Calculated properties

Hg₂SiO₄ in I4₁/a, No. 88 by r2SCAN+U -> volumetric mass density 6.60 g/cc, decomposition energy (negative if stable) 55 meV atom⁻¹
lithium thallium oxide (LiTlO₂) in I4̄2d, No. 122 by a search for the first decomposition (r2SCAN), in part estimated by learned potentials (remark: the crystal is unstable) -> energy cost of O₂ loss 1.49 eV per molecule
indium tantalum oxide (InTa₉O₂₄) in C2/c, No. 15 by r2SCAN meta-GGA -> E_form -3.0 eV atom⁻¹
TiNb6C in I4/mmm by r2SCAN+rVV10 -> E_form -0.2 eV atom⁻¹